{"compound": "Mo3Si", "space_group": "Pm-3n", "system": "free-standing 0.48 nm diameter [100] nanowire, longitudinal transport at 300 K, one 6-atom Mo4Si2 unit per period", "method": "r²SCAN", "remark": "not checked against measurements; gapped, so only thermal carriers conduct and the value is very unsure", "ballistic Landauer conductance [G₀]": 0.0138, "conductance per unit cross-section in the ballistic limit [×10¹⁵ S/m²]": 0.0060, "ballistic conductance per unit area normalised by its bulk value": 0.0073, "σ/σ_bulk (same constant τ)": 0.0040}